Simulation summary

[r2SCAN+D3(BJ)] CdI2-type stannic selenide, +3.38% shear strain between [11-20] and [0001] (remark: without LO-TO splitting): highest-frequency Γ mode without LO–TO splitting = 251 1/cm
[PBEsol] Na2Ga2OSe3 (C2, No. 5), +1% uniaxial strain along [010] (remark: without LO-TO splitting): highest-frequency Γ mode without LO–TO splitting = 603 1/cm